Simulation summary

r2SCAN meta-GGA predicts that Cu migration by the interstitial mechanism in 4H-SiC (space group P63mc) (path: the lowest for long-range travel, charge +1) (remark: a rival form or path lies close; not checked against measurements) has a lowest principal value of the migration dipole tensor, P_saddle − ⟨P_ground⟩ with the ground state averaged over its orientations (positive when it dilates the lattice) of -2.9 eV, an intermediate principal value of the saddle-point elastic dipole tensor relative to the orientation-averaged ground state (positive = expansive) of 4.9 eV and a max. principal value of the migration dipole tensor, transition state minus orientational average of the ground state (> 0 for expansion) of 6.2 eV. HSE06 hybrid DFT gives Ti interstitial migration in elemental silicon (Si) (path: the lowest for long-range travel, charge +1) (remark: the same calculation in r2SCAN missed its lab check) a lowest principal value of the migration dipole tensor, P_saddle − ⟨P_ground⟩ with the ground state averaged over its orientations (positive when it dilates the lattice) of 0.5 eV, an intermediate principal value of the saddle-point elastic dipole tensor relative to the orientation-averaged ground state (positive = expansive) of 6.2 eV and a max. principal value of the migration dipole tensor, transition state minus orientational average of the ground state (> 0 for expansion) of 9.4 eV. GGA-PBEsol predicts that Pd interstitial migration in m-hafnium dioxide (path: the lowest for long-range travel within one plane, charge +2) (remark: not checked against measurements) has a lowest principal value of the migration dipole tensor, P_saddle − ⟨P_ground⟩ with the ground state averaged over its orientations (positive when it dilates the lattice) of -3.0 eV, an intermediate principal value of the saddle-point elastic dipole tensor relative to the orientation-averaged ground state (positive = expansive) of 11.3 eV and a max. principal value of the migration dipole tensor, transition state minus orientational average of the ground state (> 0 for expansion) of 31.0 eV. RPBE gives v(Co)-mediated Pd(Co) diffusion in fluorite-type cobalt disilicide (path: the lowest for long-range travel) (remark: not checked against measurements) a lowest principal value of the migration dipole tensor, P_saddle − ⟨P_ground⟩ with the ground state averaged over its orientations (positive when it dilates the lattice) of -1.8 eV, an intermediate principal value of the saddle-point elastic dipole tensor relative to the orientation-averaged ground state (positive = expansive) of 3.1 eV and a max. principal value of the migration dipole tensor, transition state minus orientational average of the ground state (> 0 for expansion) of 8.9 eV. GGA-PBEsol predicts that v(Al)-mediated Si(Al) diffusion in aluminium nitride (AlN) (path: the lowest for long-range travel within one plane, charge -2) (remark: a rival form or path lies close; not checked against measurements) has a lowest principal value of the migration dipole tensor, P_saddle − ⟨P_ground⟩ with the ground state averaged over its orientations (positive when it dilates the lattice) of -13.6 eV, an intermediate principal value of the saddle-point elastic dipole tensor relative to the orientation-averaged ground state (positive = expansive) of -6.8 eV and a max. principal value of the migration dipole tensor, transition state minus orientational average of the ground state (> 0 for expansion) of 3.3 eV. GGA-PBEsol predicts that v(Ti)-mediated Sn(Ti) diffusion in C54 titanium disilicide (space group Fddd) (path: the lowest for long-range travel along one line) (remark: a rival form or path lies close; not checked against measurements) has a lowest principal value of the migration dipole tensor, P_saddle − ⟨P_ground⟩ with the ground state averaged over its orientations (positive when it dilates the lattice) of -1.0 eV, an intermediate principal value of the saddle-point elastic dipole tensor relative to the orientation-averaged ground state (positive = expansive) of 8.5 eV and a max. principal value of the migration dipole tensor, transition state minus orientational average of the ground state (> 0 for expansion) of 16.7 eV. HSE06 hybrid DFT gives Si migration by the vacancy mechanism in beta-Ga2O3 (space group C2/m) (path: the lowest for long-range travel within one plane, on Ga's site, paired with a vacancy of Ga, charge -2) (remark: depends on the cell's size; a rival form or path lies close; not checked against measurements) a lowest principal value of the migration dipole tensor, P_saddle − ⟨P_ground⟩ with the ground state averaged over its orientations (positive when it dilates the lattice) of -1.0 eV, an intermediate principal value of the saddle-point elastic dipole tensor relative to the orientation-averaged ground state (positive = expansive) of 2.4 eV and a max. principal value of the migration dipole tensor, transition state minus orientational average of the ground state (> 0 for expansion) of 12.7 eV. RPBE predicts that v(Au)-mediated Al(Au) diffusion in gold (Au) (path: the lowest for long-range travel) (remark: a rival form or path lies close; the same calculation in PBEsol missed its lab check) has a lowest principal value of the migration dipole tensor, P_saddle − ⟨P_ground⟩ with the ground state averaged over its orientations (positive when it dilates the lattice) of 0.9 eV, an intermediate principal value of the saddle-point elastic dipole tensor relative to the orientation-averaged ground state (positive = expansive) of 3.1 eV and a max. principal value of the migration dipole tensor, transition state minus orientational average of the ground state (> 0 for expansion) of 4.1 eV. r2SCAN meta-GGA gives As interstitial migration in diamond (carbon) (path: the lowest for long-range travel, charge +1) (remark: a change of spin could lower the barrier; this method missed its lab check) a lowest principal value of the migration dipole tensor, P_saddle − ⟨P_ground⟩ with the ground state averaged over its orientations (positive when it dilates the lattice) of -19.3 eV, an intermediate principal value of the saddle-point elastic dipole tensor relative to the orientation-averaged ground state (positive = expansive) of 2.8 eV and a max. principal value of the migration dipole tensor, transition state minus orientational average of the ground state (> 0 for expansion) of 22.8 eV. HSE06 hybrid DFT gives Ti interstitial migration in germanium (Ge) (path: the lowest for long-range travel, charge +1) (remark: the same calculation in r2SCAN missed its lab check) a lowest principal value of the migration dipole tensor, P_saddle − ⟨P_ground⟩ with the ground state averaged over its orientations (positive when it dilates the lattice) of 1.9 eV, an intermediate principal value of the saddle-point elastic dipole tensor relative to the orientation-averaged ground state (positive = expansive) of 5.1 eV and a max. principal value of the migration dipole tensor, transition state minus orientational average of the ground state (> 0 for expansion) of 7.8 eV. GGA-PBEsol predicts that Cl migration by the interstitial mechanism in MgO (space group Fm-3m) (path: the lowest for long-range travel, charge +1) (remark: not checked against measurements) has a lowest principal value of the migration dipole tensor, P_saddle − ⟨P_ground⟩ with the ground state averaged over its orientations (positive when it dilates the lattice) of -10.0 eV, an intermediate principal value of the saddle-point elastic dipole tensor relative to the orientation-averaged ground state (positive = expansive) of -2.1 eV and a max. principal value of the migration dipole tensor, transition state minus orientational average of the ground state (> 0 for expansion) of 9.9 eV. GGA-PBEsol predicts that Sb interstitial migration in zinc blende Si0.5Ge0.5 (an ordered alloy, path: the lowest for long-range travel within one plane, charge -1) (remark: a rival form or path lies close; not checked against measurements) has a lowest principal value of the migration dipole tensor, P_saddle − ⟨P_ground⟩ with the ground state averaged over its orientations (positive when it dilates the lattice) of -4.9 eV, an intermediate principal value of the saddle-point elastic dipole tensor relative to the orientation-averaged ground state (positive = expansive) of 0.5 eV and a max. principal value of the migration dipole tensor, transition state minus orientational average of the ground state (> 0 for expansion) of 8.9 eV.